r²SCAN predicts that a freestanding sheet of Hg6TeS3Se2 (+0.8% in-plane biaxial strain) has a ⟨dNN⟩ of 2.553 angstrom, an out-of-plane distance between the outermost atoms of 7.237 angstrom, a minimum first-shell coordination distance d_min of Te of 2.738 angstrom and a maximum distance from Te to its first-shell neighbors of 2.771 angstrom.
GGA-PBEsol predicts that GaFePdHf in No. 119 (shear strain of +1.2% between the [001] and [110] directions) has a ⟨dNN⟩ of 2.660 angstrom, a minimum first-shell coordination distance d_min of Ga of 2.656 angstrom and a maximum distance from Ga to its first-shell neighbors of 2.691 angstrom.